First-principles data

a single Ru adatom on Cu(110) under 1.5% of biaxial tension; transition-state theory on PBEsol with r2SCAN+rVV10's prefactor (remark: not checked against measurements; the adatom is metastable, as it's lower once it enters or rearranges the surface; the prefactor is assumed, and may be tenfold off); rate constant kex(25 °C) per path for exchange with a surface atom: 2e+06 s⁻¹; rate constant kex(100 °C) per path for exchange with a surface atom: 3.3e+07 s⁻¹; rate constant kex(250 °C) per path for exchange with a surface atom: 8.3e+08 s⁻¹; rate constant kex(400 °C) per path for exchange with a surface atom: 4.9e+09 s⁻¹